DFT results

Y₅Co₂Bi (#140) by DFT-r2SCAN => shear modulus 24.9 GPa, Young's modulus 65.1 GPa, Poisson ratio 0.31, density 6.32 g/cm³, hydrostatic bulk modulus 55.9 GPa, universal anisotropy index 0.87